{"compound": "Sc3Al", "space_group": "Pm-3m", "method": "r2SCAN meta-GGA", "bulk modulus K [GPa]": 65}
{"compound": "Ag8Ni", "space_group": "I4/mmm", "method": "r2SCAN meta-GGA", "bulk modulus K [GPa]": 112}
{"compound": "TaSi5C6", "space_group": "P-4m2", "method": "DFT (PBEsol)", "bulk modulus K [GPa]": 216}
{"compound": "Hf2WPt", "space_group": "P4/mmm", "method": "BEEF-vdW", "bulk modulus K [GPa]": 179}
{"compound": "Ta7Ge", "space_group": "Pm-3", "method": "HSE06 hybrid DFT", "bulk modulus K [GPa]": 201}
{"compound": "LaRu3Ni2", "space_group": "P6/mmm", "method": "DFT (PBEsol)", "bulk modulus K [GPa]": 196}
{"compound": "Pt5AlGe", "space_group": "P4/mmm", "system": "on the lattice of Pt5InGe", "method": "r2SCAN meta-GGA", "bulk modulus K [GPa]": 168}
{"compound": "Mn8Sn", "space_group": "I4/mmm", "method": "PET-OMat-S (machine-learned potential)", "bulk modulus K [GPa]": 198}
{"compound": "LuAgSe2", "space_group": "P-421m", "method": "PET-OMat-S+D3(BJ) (machine-learned potential)", "bulk modulus K [GPa]": 60}
{"compound": "Sn6H16O4P2", "space_group": "P-1", "method": "rVV10", "bulk modulus K [GPa]": 12}
{"compound": "ScCuZnAl", "space_group": "F-43m", "method": "MACE-MPA-0 (machine-learned potential)", "bulk modulus K [GPa]": 93}
{"compound": "TiMnIrRu", "space_group": "P42/mmc", "method": "PET-OMat-S (machine-learned potential)", "bulk modulus K [GPa]": 212}
{"compound": "CdPbAs2", "space_group": "I-42d", "method": "r2SCAN meta-GGA", "bulk modulus K [GPa]": 49}
{"compound": "CsRbPdC2", "space_group": "P3m1", "method": "DFT (PBEsol)", "bulk modulus K [GPa]": 34}
{"compound": "Ca2Ir4LiSi3", "space_group": "P-4m2", "method": "SevenNet-l3i5 (machine-learned potential)", "bulk modulus K [GPa]": 152}
{"compound": "BaCuIn", "space_group": "C2/m", "method": "PET-OMat-S (machine-learned potential)", "bulk modulus K [GPa]": 32}
{"compound": "ordered Ga0.5In0.5As0.75Sb0.25", "space_group": "P3m1", "method": "DFT (PBEsol)", "bulk modulus K [GPa]": 57}
{"compound": "Ca2MgAg4Al3", "space_group": "P-4m2", "method": "r2SCAN meta-GGA", "bulk modulus K [GPa]": 63}
{"compound": "V2Pb", "space_group": "I4/mmm", "method": "PET-OMat-S (machine-learned potential)", "bulk modulus K [GPa]": 112}
{"compound": "LaInSe3", "space_group": "R3m", "method": "rev-vdW-DF2", "bulk modulus K [GPa]": 32}
{"compound": "PtIr5Al6", "space_group": "Cmmm", "method": "PET-OMat-S (machine-learned potential)", "bulk modulus K [GPa]": 217}
{"compound": "Be2Zn2STe3", "space_group": "R3m", "method": "DFT (PBEsol)", "bulk modulus K [GPa]": 60}
{"compound": "Fe7Sn", "space_group": "I4/mmm", "method": "PET-OMat-S (machine-learned potential)", "bulk modulus K [GPa]": 125}
{"compound": "CrCo8", "space_group": "I4/mmm", "method": "PET-OMat-S (machine-learned potential)", "bulk modulus K [GPa]": 157}